Computed values

When Nb7Ta4 in P-1, #2 (at a pressure of 9 GPa) is calculated with SG4, the computed bandgap is 0.00 eV.

We ran WC on CoN in P6_3mc, #186 and found that its DOS within ~0.2 eV of EF is 0.666 states/eV per atom and its Fermi velocity averaged over the Fermi surface is 4.319 10⁵ m/s.

We ran PET-OMat-S (machine-learned potential) on Ni3Sb in I4/mmm and found that its Hill shear modulus is 44.23 GPa, its Hill-averaged Young's modulus is 121.8 GPa, its elastic stiffness constant C11 is 215.5 GPa, its elastic stiffness constant C12 is 125.3 GPa, its elastic stiffness constant C13 is 152.2 GPa and its elastic stiffness constant C33 is 192.4 GPa.

When GeMo3Si5 in I4mm, #107 ((110)-plane biaxial strain: +1%) is calculated with optPBE-vdW, the volume is 14.3 A^3/atom.

When CsCN (Pm-3m) is measured, the formation enthalpy is -27 kcal/mol (298 K). When CsCN in Pmmn is calculated with MACE-MPA-0 (machine-learned potential), the formation energy from the elements is -0.34 eV atom⁻¹.

When Cl8Hg2K2Pd in C2/m, #12 is calculated with r2SCAN, the volume is 27.0 A^3/atom.

When AgCo2Ru2 in I4mm, #107 is calculated with r2SCAN (remark: doubtful; without LO-TO splitting), the maximum zone-center phonon frequency (no LO-TO splitting) is 255 cm⁻¹.

When Al3Np in Pm-3m, #221 is calculated with r2SCAN, the volume is 19.0 A^3/atom.

We ran r2SCAN on Cu2HfSSe2 in C2/m and found that its length of lattice vector a is 18.77 Å, its length of lattice vector b is 3.818 Å, its lattice parameter c is 6.791 Å, its volumetric mass density is 6.801 g/cm3, its mean nearest-neighbor separation is 2.397 Å and its cell angle beta (conventional cell) is 96.08 degrees.

When CuGaPtZn in F-43m, #216 (same cell size and shape as PtCuGaAl) is calculated with PBEsol, the DOS within ~0.2 eV of EF is 0.281 states/eV per atom and the Fermi velocity averaged over the Fermi surface is 11.22 10⁵ m/s.

We ran PBEsol on InPd3Sn2 in P6/mmm, #191 (same cell size and shape as Ni3InSn2) and found that its K0 is 278 GPa.

We ran r2SCAN on CInNbZr in P-3m1, #164 and found that its volumetric mass density is 7.566 g/cm3, its mean nearest-neighbor separation is 2.447 Å, its length of lattice vector a is 3.274 Å, its lattice parameter c is 14.70 Å and its mean distance d_avg of the 3 nearest atoms from the Zr site is 2.275 Å.

We ran r2SCAN+D4 on AsCuSe4 in C2/m, #12 (remark: doubtful: it includes the strain energy of another functional's geometry) and found that its formation energy from the elements is 0.02 eV atom⁻¹.

When CGe6Si5 in P3m1, #156 (uniaxial strain ∥ [0001]: -0.75%) is calculated with r2SCAN, the volume is 19.8 A^3/atom.

When Fe2Ga in P-3m1 is calculated with revTPSS, the DOS within ~0.2 eV of EF is 0.459 states/eV per atom, the Fermi velocity averaged over the Fermi surface is 5.318 10⁵ m/s, the near-EF spin polarization is -20.63 % and the maximum local spin moment is 2.343 μB.

We ran rVV10 on C5Cl3MnO5Sn in P2_1/c, #14 (+2% equibiaxial strain in (001), other strain components zero) and found that its computed bandgap is 3.07 eV.